Calculated properties

When rhombohedral Mo2O6TiV (R3) is calculated with PBEsol+DMFT, the maximum long-time d-shell magnetic moment in the paramagnetic phase is 2.237 μ_B and the largest equal-time local magnetic moment of any d shell is 2.537 μ_B.
We ran PBEsol+DMFT on rhombohedral Al2CuLiO4 (R-3m) (superlattice with 1/1 periodicity) and found that its maximum long-time d-shell magnetic moment in the paramagnetic phase is 0.000 μ_B and its largest equal-time local magnetic moment of any d shell is 0.363 μ_B.
We ran PBEsol+DMFT on hexagonal Al2CoSi (P6_3/mmc) and found that its maximum long-time d-shell magnetic moment in the paramagnetic phase is 0.074 μ_B, its largest equal-time local magnetic moment of any d shell is 1.323 μ_B and its mass enhancement factor is 1.088.
We ran PBEsol+DMFT on tetragonal Ag2Ba2CoO2Se2 (I4/mmm) and found that its maximum long-time d-shell magnetic moment in the paramagnetic phase is 2.856 μ_B and its largest equal-time local magnetic moment of any d shell is 2.893 μ_B.